[r2SCAN ΔSCF on r2SCAN+rVV10 geometries] adsorbate-free Ir(111), surface Ir atom (bonded to 9 Ir, and to O of the adsorbate; level with the adsorbate-free surface's top heavy atom) beside intact adsorbed MoOCl4, at a coverage of 0.98/nm² (remark: its lab check passed, but had no case like this; partly dissociated, with a bond stretched by over 18%; at best metastable, as a reacted form is lower): Ir 4f7/2 core-electron binding energy (CEBE) from E_F on a scale anchored to one measured line = 60.75 eV, Ir 4f7/2 core-level shift with respect to the substrate line = -0.06 eV, initial-state Ir 4f7/2 chemical shift referenced to the substrate signal = -0.09 eV, Ir 4f7/2 final-state shift vs. the substrate line = 0.03 eV
[DFT (r2SCAN)] amorphous mixed oxide of indium, gallium and zinc in the atomic proportions 1:1:2, In atom (bonded to 5 O at 2.07 to 2.19 Å), defect-free quenched configuration #3 (remark: such values missed their lab check, which had only other elements; a learned potential made the glass): indium-115 quadrupolar coupling C_Q = 267 MHz, quadrupolar asymmetry = 0.48
[DLPNO-CCSD(T)/CBS//B3LYP-D4 plus ωB97M-V/SMD solvation] the aqueous cleavage of the Si-O bond of Si(NH2)2(OH)-OSiH3 (a cluster model of silicon oxynitride) by acid hydrolysis with H3O⁺, 3 further explicit waters, etchant at 1 mol/L, associative path (remark: this method missed its lab check; in ωB97M-V/SMD it lies below a neighboring minimum, so is no barrier from that side): relative Gibbs energy of TS2 (hydrogen transfer, 25 °C, separated reactants as zero) = -3.8 kJ/mol
[HSE06 on r2SCAN+rVV10 geometries] 3-layer GaS with AbbA BccB CaaC stacking, stacking listed bottom to top, anions in uppercase (remark: not checked against measurements): valence band maximum at 0.12 of the way from Γ to M relative to the upper vacuum level = -6.357 eV, layer-resolved VBM weight (layer 1, numbered bottom to top) = 24 %, layer-resolved VBM weight (layer 2, numbered bottom to top) = 52 %, layer-resolved VBM weight (layer 3, numbered bottom to top) = 25 %, CBM energy at the M point referenced to the top-surface vacuum level = -3.697 eV, share of the CBM partial charge density in layer 1 from the bottom = 23 %
[one-shot HSE06 on r2SCAN+rVV10 orbitals and geometries] unsupported ultrathin film of rutile-phase SnO₂ (P42/mnm) consisting of 7 cation planes parallel to (001), zero adsorbate coverage (remark: not checked against measurements; the k-mesh can miss a band edge): ionization energy averaged over both surfaces = 7.55 eV
[r2SCAN+rVV10] germanium (100) surface in the 2×1 reconstruction with one hydrogen atom at each end of every dimer, etch step (*Ge)2(*GeH)GeH + H2(g) → (*Ge)(*GeH)GeH2 + *GeH (H2 breaking the Ge-Ge back bond), simulation cell of 1.28 nm²: Δμ_z per cell (TS − initial surface, z pointing out of the surface) = -0.18 e Å, μ_⊥(products adsorbed) − μ_⊥(initial surface) per cell, positive toward the vacuum = -0.02 e Å
[PBE0-D3(BJ)] gaseous Ti(NCO)(NMe2)3: magnitude of the dipole moment = 4.56 D, energy of the highest occupied molecular orbital = -6.55 eV, calculated frontier orbital energy gap = 5.62 eV, zero-point vibrational energy = 679.0 kJ/mol, standard-state entropy at 298 K = 579 J/(mol K), harmonic frequency of the strongest IR band = 2336 cm-1
[transition-state theory on r2SCAN+rVV10] W(110) with its terrace covered by 0.9 Cl per nm², etch step *W + *Cl → WCl(g) (the W is an adatom, and takes Cl from the terrace), surface area of 1.13 nm² per cell (remark: not checked against measurements; a higher saddle may lie on the way; the products lie above the transition state): log10 of the first-order rate constant k (s⁻¹) for crossing the barrier at 25 °C = 3.0, log10 of the first-order rate constant k (s⁻¹) for crossing the barrier at 250 °C = 7.3, log10 of the first-order rate constant k (s⁻¹) for crossing the barrier at 600 °C = 9.7
[transition-state theory on r2SCAN+rVV10 (no better than guessing on published processes)] pair of bare Ru(0001) and, as its reference, amorphous Al₂O₃ with 7.2 OH/nm², initial uptake of (1-ethyl-1,4-cyclohexadiene)(ethylbenzene)ruthenium with no inhibitor, precursor pressure of 10 Pa (remark: this method missed its lab check on sticking probabilities; first steps on ideal surfaces, not a film's selectivity; one patch of a glass that a learned potential made; the limits are for a further step that takes 1 s or no time; the slab has a lower form; this approach missed its lab check on selectivity; uptake on Al2O3 may be too low; uptake on Ru(0001) may be too high): lower bound on the orders of magnitude by which uptake is faster on Ru(0001) than on Al₂O₃ at 150 °C = 11.0, lower bound on the orders of magnitude by which uptake is faster on Ru(0001) than on Al₂O₃ at 250 °C = 10.1, lower bound on the orders of magnitude by which uptake is faster on Ru(0001) than on Al₂O₃ at 350 °C = 9.5, upper limit of log10(R_Ru(0001)/R_Al₂O₃) for uptake at 150 °C = 17.5, upper limit of log10(R_Ru(0001)/R_Al₂O₃) for uptake at 250 °C = 18.0, upper limit of log10(R_Ru(0001)/R_Al₂O₃) for uptake at 350 °C = 18.0
[ωB97M-V//ωB97X-D3(BJ)] the gas-phase dissociation AlFCl⁺ → AlCl + F⁺ (remark: not checked against measurements): ΔE_diss(0 K) = 13.75 eV
[DFT (PBEsol)] SiC (space group P63mc), 4H polytype, in shear on (0001) along [1-100], other stresses relaxed (remark: the same calculation in r2SCAN missed its lab check; the crystal gives way abruptly): ideal shear strength (first maximum of the true stress) = 28.6 GPa
[PBE0-D3(BJ)/SMD//B3LYP-D4 with no outer waters and a literature proton hydration energy] acid–base equilibrium [Ru(C₄H₅O₆)(H₂O)₄]²⁺ ⇌ H⁺ + [Ru(C₄H₄O₆)(H₂O)₄]⁺ in aqueous medium, ligand, in any protonation state: L-tartrate (remark: the same calculation in ωB97M-V/SMD missed its lab check; the method's mean absolute error on like measurements is 4.1 log units): ionisation constant pKa at 25 °C = -4.7
[DFT (PBEsol)] wurtzite GaN (space group P63mc), P on Ga's site, charge +2: P self-force constant along the softest principal axis = 34.6 eV/Å², on-site force constant of P along the intermediate principal axis = 35.7 eV/Å², P self-force constant along the stiffest principal axis = 35.7 eV/Å²
[dielectric-dependent range-separated hybrid r2SCAN] an adatom of P on free-standing monolayer h-BN: preferred charge state when the Fermi level lies at the middle of the band gap = 0.00 e, q_max (stable charge states) = 1 e, lower limit of the stable charge-state range = -1 e
[DFT (PBEsol)] tetragonal (P42/nmc) Hf0.25Zr0.75O2 with Ge on 6.25% of the cation sites, stress-free, one quasi-random Zr23Hf7Ge2O64 cell (remark: not checked against measurements; the cell is held, and may deform if free): mean electronic dielectric constant = 5.43
[r2SCAN + transition-state theory with r2SCAN vibrations] Si vacancy on Si-terminated fluorite CoSi2(311), most stable termination, unreconstructed (remark: this method missed its lab check on pure metals' adatoms; the vibrations may not be converged with the k-points; this ideal face wouldn't be stable in equilibrium): log10 of the defect diffusion coefficient along [01̄1] in cm²/s at 300 °C = -7.4, log10(δD_s / cm³ s⁻¹) at 100 °C along [01̄1], stoichiometric crystal = -23.1, log10(δD_s / cm³ s⁻¹) at 300 °C along [01̄1], stoichiometric crystal = -19.1, log10(δD_s / cm³ s⁻¹) at 400 °C along [01̄1], stoichiometric crystal = -18.0
[transition-state theory on ωB97M-V//r2SCAN+rVV10] a-Ta₂O₅ (4.7 OH/nm²), reaction O-H* + Hf(OiPr)4 → O-Hf(OiPr)3* + iPrOH (Hf(OiPr)4 = tetraisopropoxohafnium), surface cell area 1.27 nm², p = 10 Pa (remark: r2SCAN+rVV10 missed its lab check on sticking probabilities; an upper limit; no saddle was found; one patch of a glass that a learned potential made; the path is probably at a poor site; the slab has a lower form): log10 of the probability of reaction per gas-surface collision at 250 °C = 0.0
[RPBE on rescaled r2SCAN geometries] Nb (space group Im3̄m, #229), substrate-free layer, 2.35 nm thick, parallel to the (110) plane, thickness 10 ML, temperature 300 K, current direction [11̄1̄] (remark: not checked against measurements): G_ball/W (ΔE_F = -0.2 eV) = 47.1 G₀/nm, G_ball/W (ΔE_F = -0.1 eV) = 45.7 G₀/nm, G_ball/W (ΔE_F = +0.1 eV) = 41.4 G₀/nm, G_ball/W (ΔE_F = +0.2 eV) = 38.1 G₀/nm
[r2SCAN+rVV10] acetylacetone (enol) adsorbed on amorphous SiO2 with 4.1 OH per nm², coverage 0.69 per nm², intact (remark: one small patch, and a learned potential made the glass; the surface is metastable, as it has a lower form): q_ads (Bader, net) = 0.04 e, adsorbate-induced shift of the vacuum level = -0.14 eV
[RPBE] oxygen-containing [11̄0] symmetric tilt boundary Σ11(113) in bcc molybdenum, areal solute density 1.01 atoms/nm² (remark: the same calculation in r2SCAN missed its lab check): lowest segregation energy E_seg,min with respect to the most stable solute site in bulk Mo (negative if bound) = -2.26 eV
[rev-vdW-DF2] cementite-type Co₃C (remark: not checked against measurements): harmonic formation enthalpy at 298 K = 0.083 eV per atom
[r2SCAN+rVV10] isolated slab with 6 metal-atom layers built from bulk P21/c ZrO₂ in the (010) orientation, NH₃ coverage of 2 per 27 Å² on each side (remark: not checked against measurements; sensitive to the arrangement of H; the k-mesh can miss a band edge): ionization energy averaged over both surfaces = 4.59 eV, EA (average of both surfaces) = 0.65 eV, calculated VBM–CBM gap (counting any surface states) = 3.95 eV
[DFT (r2SCAN)] low-density a-InGaZnO₄ model with ρ = 5.53 g·cm⁻³, O atom (bonded to 2 Ga and 1 Zn; 2.81 Å from the defect) at an O vacancy holding two H (charge +2; as one H on metal and a hydroxyl; the missing O was bonded to 1 In and 2 Ga; nearest metals Ga at 1.7 Å, In at 2.2 Å, Ga at 2.5 Å, Zn at 3.0 Å and Ga at 3.5 Å) (remark: such values missed their lab check; a learned potential made the glass): oxygen-17 quadrupolar coupling C_Q = 4.79 MHz, quadrupolar asymmetry = 0.31
[r2SCAN+rVV10//rev-vdW-DF2] *CH₃CH(CH₃)O → *CH₃CHCH₃ + *O on C54-TiSi₂(111) (Si-terminated) (remark: not checked against measurements): ΔE_rxn (species adsorbed separately) = -0.71 eV
[ωB97M-V//PBE0-D3(BJ)] gas-phase reaction BiH3 → BiH + H2 (remark: not checked against measurements; the products need a change of spin): enthalpy of activation at 298 K (one step) = 105.8 kJ/mol, one-step Gibbs energy of the transition state relative to the reactants at 298 K and 1 bar = 103 kJ/mol, one-step Gibbs energy of the transition state relative to the reactants at 500 K and 1 bar = 102 kJ/mol, one-step Gibbs energy of the transition state relative to the reactants at 700 K and 1 bar = 101 kJ/mol
[a collision-limit estimate on CCSD(T)//PBE0-D3(BJ) with Lindemann falloff] gas-phase reaction Al(C2H5)2(acac) → Al(C2H5)(acac) + C2H5, acac: acetylacetonate (remark: not checked against measurements): log10 of the upper limit to the rate constant in s⁻¹ at 300 °C in 100 Pa of N₂ = -7.3
[hybrid DFT (HSE06)] bixbyite In₂O₃, N interstitial, lowest-energy configuration for each charge state (remark: the supercell may bias an open shell's anisotropy; not checked against measurements): lowest principal elastic dipole moment at charge +1 and E_F = E_v (positive sign: defect expands the lattice) = 7.6 eV, second-largest principal value of the elastic dipole tensor P_ij at q = +1 with the Fermi level at the valence band edge (positive sign for expansion) = 10.5 eV, P_1 in the +1 charge state for E_F = E_v (elastic dipole principal values ordered P_1 ≥ P_2 ≥ P_3, positive for dilatation of the crystal) = 15.9 eV
[r2SCAN + Boltzmann transport with a constant mean free path] BaPtP (space group P213), r2SCAN structure (remark: this method missed its lab check; the mean Hall coefficient's sign depends on the scattering that is assumed): ordinary Hall coefficient R_0 in the weak-field limit at 295 K (negative for electron-like carriers) = 21.6 ×10⁻¹⁰ m³/C
[HSE06-D3//r2SCAN+rVV10] (benzene)(1,3-cyclohexadiene)ruthenium adsorbed on amorphous Al2O3 with 7.2 OH per nm², adsorbed without dissociation, 0.90/nm² (remark: not checked against measurements; one small patch, and a learned potential made the glass; the surface is metastable, as it has a lower form): E_slab+ads − E_slab − E_ads,free = -1.09 eV
[a collision-limit estimate on CCSD(T)//PBE0-D3(BJ)] gas-phase reaction SiH3(NsBu2) → SiH3 + NsBu2 (remark: not checked against measurements): log10 k_∞ (s⁻¹), upper bound, 200 °C = -21.0, log10 k_∞ (s⁻¹), upper bound, 300 °C = -14.0, log10 k_∞ (s⁻¹), upper bound, 400 °C = -9.1
[PBEsol on rescaled r2SCAN geometries] one fluorine atom introduced into the amorphous WN structure, in one cell, at the most stable site, with nearby atoms W 2.05, W 2.10, N 2.38 Å away, without zero-point energy (remark: not checked against measurements; a cell of the glass isn't fully settled; a learned potential made the glass): solution energy per atom at the most stable site relative to F₂ gas = -2.52 eV
[transition-state theory on r2SCAN+rVV10] clean copper (100) surface, butanethiol adsorbed, surface cell area 1.01 nm², p = 10 Pa: log10 of the equilibrium site occupancy (fraction of sites) by the intact molecule at 250 °C, neglecting reactions = -1.6